DFT results

Formula & Symmetry & System & Functional & Formation enthalpy [eV/atom] \\
\hline
monoclinic IrTh3Te2 & C2/m & - & r2SCAN+rVV10 & -1.29 \\
orthorhombic Mo3TiB4 & Amm2 & - & r2SCAN & -0.69 \\
hexagonal In2Pd3Sr & P6/mmm & - & r2SCAN & -0.70 \\
hexagonal FeVB & P-62m & - & r2SCAN & -0.51 \\
LaPd4In2 & I4/mmm & - & r2SCAN & -0.76 \\
tetragonal ordered Mg0.2Cd0.8Te & I-4m2 & - & r2SCAN & -0.67 \\
cubic Ga2Ni6Sm3 & Im-3m & - & r2SCAN & -0.48 \\
tetragonal NiMg15S16 & I4/mmm & no spin & r2SCANh & -1.59 \\
cubic Al2Ir3C & P4132 & no spin & r2SCAN & -0.13 \\
monoclinic AuRbS3 & C2/c & - & r2SCAN & -0.55 \\
rhombohedral MgHgSn2S6O24 & R3 & - & r2SCANh & -1.54 \\
rhombohedral Mn2Cs3Cl8 & R-3m & - & r2SCAN+U+rVV10 & -1.82 \\